Computed values

the 180° domain wall on (010) in polar orthorhombic (Pca21) Hf0.5Zr0.5O2, with the tetragonal pattern reversed and the polar layers in register, which is locally Pbca, cations ordered in planes that alternate along c, at +2% biaxial strain across the polar axis | LDA on r2SCAN+rVV10 geometries (remark: not checked against measurements) | domain wall energy 0.2 mJ/m²
180° domain boundary on (101̄0) in wurtzite CuI, zigzag polarity inversion boundary (IDB*) | HSE06 on r2SCAN+rVV10 geometries (remark: not checked against measurements; the functionals may have ended in unlike forms of the wall; a lower form on the path isn't counted) | domain wall energy 126.4 mJ/m²
180° domain wall on the (010) plane of Pca2_1 Hf₀.₉₁₁Si₀.₀₈₉O₂, tetragonal pattern in antiphase across the wall, in-register polar layers, local Pbca (space group 61) arrangement, 168-site random-alloy model, one configuration only | LDA on r2SCAN+rVV10 geometries (remark: not checked against measurements) | domain wall energy 4 mJ/m²